Calculated properties

a three-N-backbonded Ga dangling bond plus SH near the interface between Si3N4 and the polar faces of GaN (0.6 Å deep in GaN, interface 1, Ga-face (0001) GaN/Si3N4) was studied in r2SCAN (remark: one site in one model; the site was built around H, so may be tight; a lower structure may be missing; a nearby site is lower; a lower state of another sort isn't counted; not checked against measurements), where its binding energy (positive if bound) relative to a free SH radical (charge +1 before and after) equals -0.06 eV.

Within HSE06 ΔSCF on r2SCAN+rVV10 geometries, a surface O atom (bonded to H and Ti, and to Ti of the adsorbate; donating an H bond to O; 0.1 Å above the adsorbate-free surface's top heavy atom) beside reacted Ti(NMe2)4 (turned into C8H25N4Ti (with H from the slab, on O)) on TiO2(001) (anatase, hydroxylated, terminal OH at 4.7 nm⁻²) (coverage = 0.78/nm2) (remark: its lab check passed, but had no case like this; the real surface's full reconstruction is left out; other products may be lower) is found to have a core-level O 1s binding energy (from the vacuum level of the adsorbate-free surface, calibrated to one measured line) of 536.37 eV and a core-level O 1s binding-energy shift (relative to the substrate's own line) of 0.61 eV.

a single Mg adatom at a B step (with a triangular microfacet) of Cu(111) was studied in transition-state theory on RPBE with r2SCAN+rVV10's prefactor (remark: the same calculation in r2SCAN+rVV10 missed its lab check on barriers; only a scale, as the barrier is under 3 kT), where its rate per path of hopping along the step's foot (400 °C) equals 1.6e+11 s⁻¹.

Within r2SCAN+rVV10, the reaction O-H* + TiCl4 → O-TiCl3* + HCl (first ligand exchange) on hydroxylated (0001) slab of hexagonal La2O3 bearing 10.0 OH per square nanometer of surface (slab model with a 1.20 nm² lateral cell) is found to have a zero-point correction to the reaction energy (from the separated reactants to the separated products) of -0.11 eV.

The band of the rock of GeH3 bonded to Ge (2 modes per cell) at the reacting site after the step GeH4(g) → GeH3* + H* (at the two atoms of one dimer (bare Ge and bare Ge)) on clean Ge(001)-2×1 (2.6 nm² cell) was studied in PBEsol (remark: not checked against measurements; the product may have lower forms; rough, from few k-points), where its infrared intensity (per cell, summed over both in-plane directions) equals 14 km/mol.

A surface Ta atom (bonded to 3 N, and to 2 C and Mo of the adsorbate; level with the adsorbate-free surface's top heavy atom) beside reacted Mo(CO)6 (split into C5MoO5 (on Ta) and CO (on Ta)) on bare θ-TaN(0001), ending in Ta (coverage = 1.12/nm2) was studied in r2SCAN ΔSCF on r2SCAN+rVV10 geometries (remark: its lab check passed, but had no case like this; the surface is metastable, as it has a lower form; its calibration, in a metal, may not carry over; other products may be lower), where its core-level Ta 4f7/2 binding energy (from the Fermi level, calibrated to one measured line) equals 23.19 eV.

Within PBEsol on HSE06 geometries, Cl on C's site next to Sc on Si's site in 4H-SiC (P63mc) (4H polytype, charge +1, spin 1/2, on the quasi-cubic site of C and the quasi-cubic site of Si, about Cs symmetry, nucleus: Sc with 4 C at 2.06 to 2.36 Å and 1 Cl at 2.49 Å, part of the defect, 4.11 Å from the atom with the most spin) is found to have a net spin on the atom (in its Voronoi cell) of 0.004 electrons.

An N atom (in C2H8AlN2; bonded to 2 H and N; accepting an H bond from N) of the adsorbed product of the step N-AlEt2* + N2H4 → N-AlEt(NHNH2)* + C2H6 (earlier: AlEt3 monomer binds at N-H and loses Et as C2H6) on AlN(10-10) surface with every topmost Al capped by one NH2 and every topmost N by one H (coverage = 1.08/nm2) was studied in HSE06 ΔSCF on r2SCAN+rVV10 geometries (remark: not checked against measurements; the product may have lower forms), where its core-level N 1s binding-energy shift (relative to N bonded to 2 H and N in gaseous N2H4) equals -1.92 eV.

Within LAK on r2SCAN geometries, an O atom (bonded to 2 Ga and 1 Zn; to 2 Ga and 2 Zn without the defect; 3.95 Å from the defect) at interstitial H (charge +1; as a hydroxyl; nearest metals Zn at 2.5 Å, Zn at 2.6 Å, Ga at 3.3 Å, Zn at 3.4 Å and In at 3.4 Å) in amorphous InGaZnO4 with a low mass density of 5.24 g cm⁻³ (remark: such values missed their lab check; a learned potential made the glass; includes a lasting rearrangement of the glass) is found to have a quadrupole coupling C_Q of ¹⁷O of 4.04 MHz.

Within r2SCAN on HSE06 geometries, As on Si's site next to Ga on Si's site in α-quartz SiO2 (P3221) (charge +1, spin 1/2, about C1 symmetry, nucleus: Si with 4 O at 1.60 to 1.63 Å, 3.85 Å from the atom with the most spin) (remark: HSE06, which gave the structure, may spread the hole too far) is found to have a net spin on the atom (in its Voronoi cell) of -0.001 electrons.

Cr at the (20-21)[1-210] symmetric tilt grain boundary of hcp Ru (one segregated atom for every 0.72 nm² of boundary) was studied in r2SCAN (remark: this method missed its lab check), where its segregation energy from a substitutional site in bulk Ru (negative if bound) (most stable site) equals -0.16 eV.

Within RPBE on r2SCAN+rVV10 geometries, a shorted FeCAP made of (111)-oriented Pca21 Hf0.5Zr0.5O2 and Ru(0001) electrodes (6 cation planes thick, ordered alloy, hcp Ru strained to fit the film, abrupt single-domain model, polarization counted from cubic fluorite, with Mg in place of all the outermost cations and 1 O removed for each outermost cation at its top interface, polarized toward the top interface) (remark: the same calculation in HSE06 missed its lab check) is found to have an electron barrier (interface that the polarization points away from) of 1.53 eV, an electron barrier (interface that the polarization points toward) of 2.09 eV, a hole barrier (interface that the polarization points away from) of 2.52 eV and a hole barrier (interface that the polarization points toward) of 1.96 eV.

An O atom (bonded to 3 In and 1 Zn; 3.24 Å from the defect) at interstitial H (charge +1; as a hydroxyl; nearest metals In at 2.5 Å, In at 2.6 Å, In at 2.6 Å, In at 2.8 Å and In at 3.1 Å) in amorphous indium gallium zinc oxide with an atomic ratio of In:Ga:Zn = 10:1:1 was studied in r2SCAN (remark: not checked against measurements; a learned potential made the glass; includes a lasting rearrangement of the glass; without the cell's charged background, about 0.2 eV higher per unit of positive charge; with the core hole its sign may differ), where its initial-state O 1s binding-energy shift (relative to its element's mean in the defect-free film) equals 0.41 eV and its initial-state O 1s binding-energy shift (relative to the same atom without the defect) equals -0.02 eV.

Within PBEsol ΔSCF on HSE06 geometries, an O atom (bonded to 1 Zn at 1.98 Å and 3 In at 2.14 to 2.36 Å; 4.6 Å from the defect's centre; 2.5 Å into the amorphous In3GaZn2O8 from the interface) at an O vacancy (charge +2; 5.2 Å into the amorphous In3GaZn2O8 from the interface) in a stack of amorphous Al2O3 on amorphous In3GaZn2O8 (remark: atoms' shifts narrowly missed their lab check; one small model of the interface; includes a wider rearrangement of the stack) is found to have a core-level O 1s binding-energy shift (relative to the same atom without the defect) of 0.54 eV, an initial-state part of the O 1s shift (relative to the same atom without the defect) of 0.57 eV and a final-state (screening) part of the O 1s shift (relative to the same atom without the defect) of -0.03 eV.

Cr migration by the vacancy mechanism in NiAl (Pm-3m) (on Al's site, paired with a vacancy of Al) was studied in RPBE on r2SCAN geometries (remark: not checked against measurements; activation energies built on it missed their lab check), where its migration barrier (in all three dimensions) equals 2.02 eV and its top of the highest hop in which the guest moves (above the lowest guest-vacancy pair) equals 2.02 eV.

Within r2SCAN, Rh on Hf's site in HfZrO4 (Pc) (net spin 1 μB at charge -2 and 0 μB at charge -3, in a metastable form at charge -2) (remark: the host also self-traps holes; from an extrapolated curve; such barriers missed their lab check, and real ones can be far lower) is found to have a classical capture barrier from the configuration-coordinate curves (hole capture at charge -3) of 0.73 eV.

The recoil ejection of H from the surface of rearranged form of amorphous Al2O3 with OH (kick along the outward normal to the H atom, which has 1 H-O bond to the surface and is outermost, 1.11 nm² cell at 0 K, one trajectory after a recoil of 6.896 eV) was studied in r2SCAN molecular dynamics (remark: a learned potential made the glass), where its gain in potential energy (at 1.53 fs) equals 1.41 eV, its gain in potential energy (at 3.38 fs) equals 3.60 eV, its gain in potential energy (at 6.3 fs) equals 4.96 eV, its gain in potential energy (at 11.68 fs) equals 5.43 eV and its gain in potential energy (at 19.29 fs) equals 5.57 eV.

Within r2SCAN-D4/SMD//B3LYP-D4, the breaking of the zinc–oxygen bond by aqueous HF2⁻ in the Zn(OH)(H2O)2–OSn(OH)3 cluster model of indium, gallium, zinc or tin oxide (for example IGZO or ITO) (3 additional explicit waters, etchant concentration 1 mol L⁻¹, via initial coordination of the entering ligand to the metal, not the lowest route located) (remark: this method missed its lab check; the metal has fewer neighbors than in many solids, so may react far more easily than its film; the metal may hold too few waters; ωB97M-V's barriers on metals are below measured ones; forms with a further bridge, which can be much lower, were left out) is found to have a Gibbs energy barrier at 25 °C (largest rise from the reactants or any minimum reached first) of 39.1 kJ/mol.

C on Si's site near the interface of SiO2 on 4H-SiC(1-100) (0.3 Å into the 4H-SiC from interface 2, at a site bonded to 3 C + 1 O) was studied in HISS (remark: one site in one model; a metastable level in HSE06; includes a wider rearrangement of the stack; the same calculation in HSE06 missed its lab check), where its transition level above valence band of 4H-SiC (+2/+1) equals 1.23 eV.

The reaction Si-Si + HBr → Si-Br + H-Si of one molecule with one Si-Si bond in glassy SiO_x at x = 1.75 (Si40O70 structural model) (attack on Si bonded to 3 O and 1 Si at one representative 2.38 Å bond, displacing Si bonded to 3 O and 1 Si at 107°, 108° and 118° to the breaking bond) was studied in r2SCAN+rVV10 (remark: the glass is a bond-switching model; other bonds change too), where its zero-point correction to the transition-state energy (relative to the free gas and the empty glass) equals 0.02 eV.

OH adsorbed on the β-Si3N4(0001) surface bearing 6.0 Cl and 6.0 NH groups per nm² (coverage 0.67 per nm², reacted: its O on 1 Si, Cl came loose from the slab, and in the surface 1 Si-Cl bond opened) was studied in HSE06-D3//r2SCAN+rVV10 (remark: not checked against measurements; other products may be lower), where its reactive adsorption energy from the gas (negative if exothermic) equals -1.14 eV.

Within r2SCAN on HSE06 geometries, the phosphorus–manganese complex (P_{N}–Mn_{Ga}) in wurtzite gallium mononitride (P63mc, #186) (charge +1, spin 3/2, about Cs symmetry, nucleus: N with 1 Mn at 1.89 Å and 3 Ga at 1.98 to 1.99 Å, 1.89 Å from the atom with the most spin) is found to have a quadrupole coupling eQVzz/h of ¹⁴N of 0.91 MHz and a net spin on the atom (in its Voronoi cell) of -0.028 electrons.

solution-phase oxidation of the Si-Si linkage of SiH3-SiH3 (a molecular cluster representing silicon) by Br2 in water (one-step oxidation, [etchant] = 1 M, 3 extra explicit H2O) was studied in ωB97M-V/C-PCM//B3LYP-D4 (remark: this method missed its lab check), where its Gibbs energy barrier at 25 °C (largest rise from the reactants or any minimum reached first) equals 90.1 kJ/mol and its log10 of the Eyring rate per bond in s⁻¹ (25 °C, 1 mol/L of etchant) equals -3.0.

An Al atom (bonded to 5 O at 1.80 to 1.92 Å; 2.3 Å from the defect's centre; 2.1 Å into the amorphous Al2O3 from the interface) at an O vacancy with added F (charge +1; 2.1 Å into the amorphous Al2O3 from the interface) in a stack of amorphous Al2O3 film on amorphous InGaZn4O7 was studied in r2SCAN ΔSCF on HSE06 geometries (remark: atoms' shifts narrowly missed their lab check; one small model of the interface; the frozen core made Al's shifts 12% off in test molecules), where its core-level Al 2p binding-energy shift (relative to the same atom without the defect) equals 0.56 eV.